Calculated properties

[r2SCAN] HgAl2 (Fm-3m): E_form = 0.1 eV atom⁻¹
[r2SCAN] BeGe₂MgSb₄ (I4̄, #82): E_form = 0.0 eV atom⁻¹
[WC] ordered Cd₀.₂₅Hg₀.₇₅S₀.₇₅Te₀.₂₅ (R3m, #160): E_form = -0.3 eV atom⁻¹
[optB88-vdW] CLu₄S₂ (Cmmm, #65): E_form = -1.4 eV atom⁻¹
[PBEsol] PbSn4S5 (R-3m): E_form = -0.5 eV atom⁻¹
[r2SCAN] Au₃In (P6₃/mmc, #194): E_form = -0.1 eV atom⁻¹
[r2SCAN] IrNbZn (Cmcm, #63): E_form = -0.5 eV atom⁻¹
[r2SCAN] Al₃CuRu₂ (P4/mmm, #123): E_form = -0.6 eV atom⁻¹
[r2SCAN] GaLaOS₂ (Pca2₁, #29): E_form = -2.2 eV atom⁻¹
[PET-MAD-S 1.6 (machine-learned potential)] AuCu₂S₄Sb (I4̄2m, #121): E_form = -0.2 eV atom⁻¹
[PET-OMat-S (machine-learned potential)] ordered Hg₀.₅Zn₀.₅S₀.₅Se₀.₅ (Cm, #8): E_form = -0.4 eV atom⁻¹
[LAK] Ba₂O₆SrW (I4/m, #87) (remark: doubtful: it includes the strain energy of another functional's geometry): E_form = -3.0 eV atom⁻¹